Simulation summary

When NaLaTi2O6 in I-42m (-1.2% biaxial strain in the (001) plane) is calculated with PBEsol (remark: without LO-TO splitting), the highest phonon wavenumber at q = 0 (without LO–TO splitting) is 829 cm^-1.
When WNbMo₂ in P2/m is calculated with PET-OMAD-S (machine-learned potential) (remark: without LO-TO splitting), the highest phonon wavenumber at q = 0 (without LO–TO splitting) is 250 cm^-1.